fully strained Al0.25Ga0.75N on (0001) GaN, N atom (bonded to 4 Ga at 1.94 to 1.96 Å; 3.2 Å from the defect's centre; 6.1 Å into the GaN from the interface at the N face (000-1) of GaN) at an N vacancy (charge 0; spin moment 1 μB; 6.2 Å into the GaN from the interface at the N face (000-1) of GaN) in a stack | HSE06 ΔSCF (remark: atoms' shifts narrowly missed their lab check; one small model of the interface; the alloy is an ordered stand-in; the mean of any spin-split line) | N 1s XPS peak shift towards higher binding energy from the mean peak position inside defect-free GaN -0.14 eV